{"formula": "BaSnSi3O9", "sg": "P-6c2", "xc": "the study of doping limits (r2SCAN, against HSE06's band edges)", "upper limit of the Fermi level under n-type doping, measured down from the CBM [eV]": 0.59, "p-type pinning energy relative to the VBM [eV]": 1.05}
{"formula": "Ba6CeO8", "sg": "Fm-3m", "xc": "the study of doping limits (r2SCAN+rVV10, against HSE06's band edges)", "upper limit of the Fermi level under n-type doping, measured down from the CBM [eV]": -0.01}
{"formula": "PrTa3O9", "sg": "P21/m", "xc": "the study of doping limits (r2SCAN, against HSE06's band edges)", "upper limit of the Fermi level under n-type doping, measured down from the CBM [eV]": 0.07, "p-type pinning energy relative to the VBM [eV]": 2.19}
{"formula": "NaLaSe2", "sg": "R-3m", "xc": "the study of doping limits (r2SCAN, against HSE06's band edges)", "upper limit of the Fermi level under n-type doping, measured down from the CBM [eV]": -0.17, "p-type pinning energy relative to the VBM [eV]": 0.66, "lower of the n-type and p-type doping limits [eV]": -0.17}
{"formula": "ZnBeSi2N4", "sg": "I-4", "xc": "the study of doping limits (r2SCAN+rVV10, against HSE06's band edges)", "upper limit of the Fermi level under n-type doping, measured down from the CBM [eV]": 0.522, "p-type pinning energy relative to the VBM [eV]": 1.90}
{"formula": "CaAl2Sb2O7", "sg": "R-3c", "xc": "the study of doping limits (r2SCAN, against HSE06's band edges)", "upper limit of the Fermi level under n-type doping, measured down from the CBM [eV]": 0.66}
{"formula": "Hg2ZnTe3", "sg": "Cc", "xc": "the study of doping limits (r2SCAN+rVV10, against HSE06's band edges)", "upper limit of the Fermi level under n-type doping, measured down from the CBM [eV]": -0.21, "p-type pinning energy relative to the VBM [eV]": -0.48}
{"formula": "hafnium carbodiimide (Hf(CN2)2)", "sg": "Pbcn", "xc": "the study of doping limits (r2SCAN+rVV10, against HSE06's band edges)", "upper limit of the Fermi level under n-type doping, measured down from the CBM [eV]": 0.51, "p-type pinning energy relative to the VBM [eV]": 1.18}
{"formula": "Bi2OS2", "sg": "P4/nmm", "xc": "the study of doping limits (r2SCAN+rVV10, against HSE06's band edges)", "upper limit of the Fermi level under n-type doping, measured down from the CBM [eV]": -0.06, "p-type pinning energy relative to the VBM [eV]": 0.48}
{"formula": "B4C", "sg": "Cm", "xc": "the study of doping limits (r2SCAN, against HSE06's band edges)", "upper limit of the Fermi level under n-type doping, measured down from the CBM [eV]": 2.33, "p-type pinning energy relative to the VBM [eV]": -0.58}
{"formula": "MgAl2GeN4", "sg": "I-42m", "xc": "the study of doping limits (r2SCAN, against HSE06's band edges)", "upper limit of the Fermi level under n-type doping, measured down from the CBM [eV]": 1.66, "p-type pinning energy relative to the VBM [eV]": 2.07, "lower of the n-type and p-type doping limits [eV]": 1.66}
{"formula": "HgSb2O6", "sg": "P-31m", "xc": "the study of doping limits (r2SCAN, against HSE06's band edges)", "upper limit of the Fermi level under n-type doping, measured down from the CBM [eV]": -1.23, "p-type pinning energy relative to the VBM [eV]": 2.00}
{"formula": "Cu4GeP8", "sg": "I41/a", "xc": "the study of doping limits (r2SCAN+rVV10, against HSE06's band edges)", "upper limit of the Fermi level under n-type doping, measured down from the CBM [eV]": 0.54, "p-type pinning energy relative to the VBM [eV]": 0.22, "lower of the n-type and p-type doping limits [eV]": 0.22}
{"formula": "Y2GeI2", "sg": "R-3m", "xc": "the study of doping limits (r2SCAN+rVV10, against HSE06's band edges)", "upper limit of the Fermi level under n-type doping, measured down from the CBM [eV]": -1.83, "p-type pinning energy relative to the VBM [eV]": -0.17}
{"formula": "Sc2TeS2", "sg": "Immm", "xc": "the study of doping limits (r2SCAN, against HSE06's band edges)", "upper limit of the Fermi level under n-type doping, measured down from the CBM [eV]": -0.22, "p-type pinning energy relative to the VBM [eV]": 0.41}
{"formula": "zirconium(IV) sulfide (ZrS2)", "sg": "R-3m", "xc": "the study of doping limits (r2SCAN+rVV10, against HSE06's band edges)", "upper limit of the Fermi level under n-type doping, measured down from the CBM [eV]": -0.77, "p-type pinning energy relative to the VBM [eV]": 0.93}
{"formula": "PbIn2O5", "sg": "Cmcm", "xc": "the study of doping limits (r2SCAN, against HSE06's band edges)", "upper limit of the Fermi level under n-type doping, measured down from the CBM [eV]": -0.72, "p-type pinning energy relative to the VBM [eV]": 1.67}
{"formula": "ScInO3", "sg": "R-3", "xc": "the study of doping limits (r2SCAN, against HSE06's band edges)", "upper limit of the Fermi level under n-type doping, measured down from the CBM [eV]": 0.34, "p-type pinning energy relative to the VBM [eV]": 0.95}
{"formula": "chalcopyrite cadmium tin phosphide", "xc": "the study of doping limits (r2SCAN+rVV10, against HSE06's band edges)", "upper limit of the Fermi level under n-type doping, measured down from the CBM [eV]": -0.28, "p-type pinning energy relative to the VBM [eV]": 0.13, "max(n-type doping limit below CBM, p-type doping limit above VBM) [eV]": 0.13}
{"formula": "T2-MgAl2C2", "sg": "P-3m1", "xc": "the study of doping limits (r2SCAN, against HSE06's band edges)", "upper limit of the Fermi level under n-type doping, measured down from the CBM [eV]": 0.22, "p-type pinning energy relative to the VBM [eV]": -0.08}
{"formula": "Y2O2(O2)", "sg": "C2/m", "xc": "the study of doping limits (r2SCAN, against HSE06's band edges)", "upper limit of the Fermi level under n-type doping, measured down from the CBM [eV]": 3.02, "p-type pinning energy relative to the VBM [eV]": 0.14, "lower of the n-type and p-type doping limits [eV]": 0.14}
{"formula": "Lu2PdO4", "sg": "Cmce", "xc": "the study of doping limits (r2SCAN, against HSE06's band edges)", "upper limit of the Fermi level under n-type doping, measured down from the CBM [eV]": -0.147, "p-type pinning energy relative to the VBM [eV]": 0.30}
{"formula": "Cu2CdSn3S8", "sg": "R-3m", "xc": "the study of doping limits (r2SCAN, against HSE06's band edges)", "upper limit of the Fermi level under n-type doping, measured down from the CBM [eV]": -0.16, "p-type pinning energy relative to the VBM [eV]": 0.69}
{"formula": "Ga4GeSb2Te", "sg": "I-42m", "xc": "the study of doping limits (r2SCAN+rVV10, against HSE06's band edges)", "upper limit of the Fermi level under n-type doping, measured down from the CBM [eV]": 0.574, "p-type pinning energy relative to the VBM [eV]": -0.05}